Computed values

In the lab, unstrained SnO2 (P42/mnm) shows a band gap of 3.5 eV (approximate). At the GW (G0W0 from PBEsol) level, rutile SnO2 (P42/mnm) (+0.75% shear strain between [110] and [001]) shows a computed band gap of 2.68 eV.

At the PBEsol level, Ti₃MoRu₃Co (P4mm, No. 99) (biaxially strained by +3% in the (100) plane) shows a volume of 14.4 Å³ per atom.